First-principles data

Formula; Space group; Method; Remark; Total magnetic moment per atom [μB per atom]
rhombohedral MgMnScO4; R-3m; r²SCAN+U; the magnetic order is undecided; 0.00
hexagonal Ti5Ge; P63/mmc; r2SCAN; the magnetic order is undecided; 0.00
orthorhombic yttrium monocarbide; Cmcm; r²SCAN+rVV10; -; 0.09
hexagonal CoRu3; P63/mmc; r2SCAN; -; 0.00
Y2PtO5; Cc; r2SCAN; -; 0.00
monoclinic Ta2VO7; C2; r²SCAN+U+rVV10; the magnetic order is undecided; 0.10
monoclinic La2AlWN5; P21/c; r2SCAN; -; 0.00
Mn3Al2SiO10(OH)2; P2/m; r²SCAN+rVV10; -; 0.00
monoclinic GeRuO4; P21/c; r2SCAN; -; 0.00
tetragonal NiMo2O6; P42/mnm; HSE06; -; 0.00
rhombohedral Th2MoOs3; R-3m; r2SCAN; -; 0.00
rhombohedral indium(III) nitrate; R-3c; HSE06; -; 0.00
cubic IrSi2; Fm-3m; r2SCAN; -; 0.00
orthorhombic Cu3ScO3; Pccm; r2SCAN; -; 0.00
tetragonal Fe4Al4Si; P4/m; r2SCAN; -; 0.00
monoclinic FeGaB; P2/c; r2SCAN; the magnetic order is undecided; 0.63